Simulation summary

[PBE+D3(BJ)] ordered HfS0.5Se1.5 (P-3m1), 2D form, thickness of 2 layers: ionization energy = 5.59 eV